Calculations on the (0001) surface of PbSiO3 (R-3) with r2SCAN+rVV10 yield a valence band maximum below the vacuum level of 4.90 eV.